Within PBEsol ΔSCF on r²SCAN+rVV10 geometries, a C atom (in C9H21O3Ti; bonded to 3 H and C; one of 6 alike) of the adsorbed product of the step O-H* + Ti(OiPr)4 → O-Ti(OiPr)3* + iPrOH on hydroxylated m-HfO2(-111) with 2.3 terminal OH, 2.3 bridging OH and 2.3 H2O per nm² (adsorbate coverage of 0.76 per nm²) (remark: its lab check passed, but had no case like this; the product may have lower forms) is found to have a core-level C 1s binding energy (from the vacuum level of the adsorbate-free surface, calibrated to one measured line) of 289.61 eV.

Within PBEsol ΔSCF on r²SCAN+rVV10 geometries, a surface C atom (bonded to 3 H, and to O of the adsorbate; 1.0 Å below the adsorbate-free surface's top heavy atom) beside reacted O2 (turned into CH3O2 (with CH3 from the slab, on Si)) on a-SiO2 capped with 2.1 trimethylsiloxy and 2.1 OH groups per nm² (adsorbate coverage of 0.69 per nm²) (remark: its lab check passed, but had no case like this; one small patch, and a learned potential made the glass; the surface is metastable, as it has a lower form; other products may be lower) is found to have a core-level C 1s binding energy (from the vacuum level of the adsorbate-free surface, calibrated to one measured line) of 291.19 eV.

Within HSE06 ΔSCF on r²SCAN+rVV10 geometries, a C atom (bonded to 3 H and N; one of 6 alike) of intact adsorbed Al(NMe2)3 on hydroxylated α-Al2O3(0001), with 15.3 bridging OH per nm² (coverage 0.73 per nm²) (remark: its lab check passed, but had no case like this) is found to have a core-level C 1s binding energy (from the vacuum level of the adsorbate-free surface, calibrated to one measured line) of 289.24 eV.

A C atom (in a molecule with no bond to the surface; bonded to 3 H and C; one of 4 alike) of intact adsorbed Hf(NEtMe)4 on Si3N4(0001) (β phase, NH2: 6.0 nm⁻², NH: 6.0 nm⁻²) (adsorbate coverage of 0.67 per nm²) was studied in HSE06 ΔSCF on r²SCAN+rVV10 geometries (remark: its lab check passed, but had no case like this), where its core-level C 1s binding energy (from the vacuum level of the adsorbate-free surface, calibrated to one measured line) equals 289.64 eV.